Formula; Space group; Case; Functional; Remark; Result
ScZn2; P6/mmm, #191; -; r2SCAN; -; "density of electronic states g(E) within roughly 0.2 eV on either side of the Fermi level 0.594 states/eV per atom; mean Fermi velocity ⟨vF⟩ 5.313 10⁵ m/s; direction-averaged Drude plasma frequency 5.689 eV; free-carrier plasma energy in the ab plane 4.897 eV; c-axis Drude plasma frequency 7.009 eV; ⟨ρλ⟩ (orientational average) 9.858 10⁻¹⁶ Ω m²"
ZrSnS4; Cm, #8; -; vdW-DF3-opt1; -; volume 22.6 Å^3/atom
AgLaPt; P4/nmm; on the lattice of MgLaPt; HSEsol+SOC; -; theoretical bandgap 0.00 eV
TaNb3AsBi3; Pmm2, #25; +2.4% uniaxial strain parallel to [010]; PBEsol; -; volume 21.2 Å^3/atom
Ba3La2Y2O9; R3; -; HISS+SOC; doubtful: it includes the strain energy of another functional's geometry; ΔE_mix vs. R3 Ba3Y4O9 and R3 Ba3La4O9 -7.053 meV atom⁻¹
ordered In0.2Al0.8N; R-3m, #166; at p = 12 GPa; PET-MAD-S 1.6+D3(BJ) (machine-learned potential); -; "average lattice thermal conductivity at 300 K 23.96 W/mK; in-plane (⊥ c) lattice thermal conductivity at 300 K 27.44 W/mK; κph ∥ c at 300 K 16.99 W/mK; isotropic average of the lattice thermal conductivity tensor at 300 K in the absence of isotopic disorder 23.99 W/mK"
ZrAuGa; P6_3mc, #186; -; PET-OMat-S (machine-learned potential); -; wavenumber of the lowest-lying optical phonon at the Brillouin zone centre (negative if imaginary) 76.78 cm⁻¹
Ba3SrAg4Se6; Cm, #8; under biaxial strain of -0.5% in the (100) plane; PBEsol; -; "E_strain 0.365 meV atom⁻¹; half-trace of the in-plane stress tensor (compression negative) -0.446 GPa"